{"formula": "alpha-BaCu2Se2", "case": "(110) face", "xc": "r2SCAN", "surface energy [J/m2]": 0.55}
{"formula": "CuAlGeS4", "sg": "I-4", "case": "(001) surface", "xc": "r2SCAN", "surface energy [J/m2]": 0.70}
{"formula": "ZrTiPt6", "sg": "P63/mmc", "xc": "r2SCAN, for the best-conducting or the mean polarisation", "remark": "above a zero of ε1 at 0.25 eV that is too damped to count", "energy ħω_pl of the lowest plasma resonance (highest-conductivity or mean polarisation) [eV]": 12.43}
{"formula": "BaNbS3", "sg": "Pm-3m", "xc": "r2SCAN", "ΔEf [eV/atom]": -1.70}
{"formula": "ZnPtO3", "sg": "R-3", "xc": "Boltzmann equation in the hybrid HSE06", "ratio of coherences' conductivity κC to total lattice thermal conductivity at 300 K (Boltzmann equation, HSE06) [%]": 2.05, "κ_lat anisotropy (most conductive over least conductive direction) at T = 300 K in HSE06": 2.05, "smallest principal value of the lattice thermal conductivity tensor at 300 K (HSE06) [W m⁻¹ K⁻¹]": 7.55, "average frequency-normalised phonon broadening at 300 K at the HSE06 level [%]": 1.0, "average κL at 300 K (HSE06, BTE) [W m⁻¹ K⁻¹]": 12.84}
{"formula": "monoclinic MgFeGe2O6", "sg": "C2/c", "case": "temperature: 300", "xc": "Boltzmann equation in r2SCAN+U", "mean phonon Γ/ω at 300 K (r2SCAN+U BTE) [%]": 1.32, "κC/(κP + κC) at T = 300 K (r2SCAN+U phonon BTE) [%]": 4.48}
{"formula": "Fe(SCN)2", "sg": "C2/m", "case": "(001) surface", "xc": "r2SCAN", "surface energy [J/m2]": 0.03}
{"formula": "monoclinic Pd4Au3", "sg": "C2/m", "case": "(001) face", "xc": "r2SCAN", "surface energy [J/m2]": 1.60}
{"formula": "orthorhombic LiSbO3", "sg": "Pnna", "xc": "r2SCAN", "mass density [g/cm³]": 5.42, "decomposition energy (negative if stable) [meV per atom]": -51, "cohesion energy [eV/atom]": 4.38}
{"formula": "rhombohedral Cd4TeSe3", "sg": "R3m", "case": "temperature: 300, grain: 20, mass of: Cd, mass: 65.4", "xc": "Boltzmann equation in r2SCAN+rVV10, with Cd's mass set to 65.4", "mean phonon thermal conductivity κph for 20 nm grains at 300 K from the Boltzmann transport equation with r2SCAN force constants and an altered mass for one atomic species [W m⁻¹ K⁻¹]": 1.49}
{"formula": "trigonal GeIBr", "sg": "P-3m1", "xc": "a calculation of effective masses (r2SCAN on HSE06+D3's structure, without spin-orbit coupling)", "smallest principal value of the conduction-band effective mass tensor [mₑ]": 0.27, "heaviest principal electron mass [mₑ]": 2.03, "electron DOS mass [mₑ]": 0.47, "splitting between the lowest and next conduction bands at the conduction band minimum [eV]": 0.26, "smallest splitting between the lowest and next conduction bands near the conduction band minimum [eV]": 0.09, "abs(Ec↑ − Ec↓) [eV]": 0.00}
{"formula": "monoclinic Mg2VI6", "sg": "C2/m", "case": "temperature: 300", "xc": "Boltzmann equation in r2SCAN+U+rVV10", "remark": "without scattering by spins", "average lattice thermal conductivity at 300 K from the Boltzmann transport equation with r2SCAN+U [W m⁻¹ K⁻¹]": 2.92, "smallest principal value of the lattice thermal conductivity tensor at 300 K from the Boltzmann transport equation with r²SCAN+U [W m⁻¹ K⁻¹]": 0.62}
{"formula": "cubic perovskite BaZrO3", "xc": "r2SCAN, of the electrons alone, at long wavelengths", "optical birefringence": 0.000, "index of refraction": 2.117}
{"formula": "monoclinic HoTaO4", "sg": "C2/c", "xc": "Meep, on r2SCAN with the gap of HSE06", "extinction ratio of the wire grid at 365 nm [dB]": 0.0, "WGP transmission T (λ = 365 nm) [%]": 96}
{"formula": "rhombohedral MgIn5S8", "sg": "R-3m", "xc": "r2SCAN", "net magnetization [Bohr magnetons per atom]": 0.00}
{"formula": "hexagonal Hf4Al3", "sg": "P6/mmm", "xc": "r2SCAN, with independent particles", "thin-film extinction coefficient (k) at λ = 193 nm": 2.44, "index of refraction of the film at 193 nm": 1.84, "thickness for OD 3 at 193 nm [nm]": 43}
{"formula": "monoclinic Na2ZnIn3", "sg": "Cm", "case": "(001) face", "xc": "r2SCAN", "surface energy [J/m2]": 0.42}
{"formula": "tetragonal Ag2CuAsS4", "sg": "I-4", "case": "(110) face", "xc": "r2SCAN+rVV10", "remark": "perhaps lowered by a distortion", "surface energy [J/m2]": 0.56}
{"formula": "rhombohedral Li3LuO3", "sg": "R-3", "xc": "HSE06", "ΔEf [eV/atom]": -2.50}
{"formula": "monoclinic AgZn2GaSe4", "sg": "Cm", "xc": "HSE06", "calculated direct gap Eg^dir [eV]": 0.95}
{"formula": "Hf4ZrC4", "sg": "P-1", "xc": "r2SCAN, for the best-conducting or the mean polarisation", "remark": "above a zero of ε1 at 0.82 eV that is too damped to count", "energy ħω_pl of the lowest plasma resonance (highest-conductivity or mean polarisation) [eV]": 20.03}
{"formula": "Al2CS", "sg": "P-3m1", "case": "(0001) surface", "xc": "r2SCAN+rVV10", "surface energy [J/m2]": 0.13}
{"formula": "monoclinic InAl2P3", "sg": "Cc", "xc": "Boltzmann equation in r2SCAN+rVV10", "lattice thermal conductivity anisotropy ratio κ_max/κ_min at 300 K (BTE, r2SCAN)": 1.21, "smallest principal value of the lattice thermal conductivity tensor at 300 K from the Boltzmann transport equation with r²SCAN [W m⁻¹ K⁻¹]": 21.52, "mean relative phonon linewidth at 300 K (dispersion-corrected r2SCAN) [%]": 0.5, "average κL at 300 K (BTE, r2SCAN) [W m⁻¹ K⁻¹]": 24.27}
{"formula": "orthorhombic Ba3In", "sg": "Pnma", "xc": "r2SCAN", "maximum atomic magnetic moment μ_max [μ_B]": 0.25, "magnetization [T]": 0.05, "absolute DOS spin polarization at EF [%]": 94}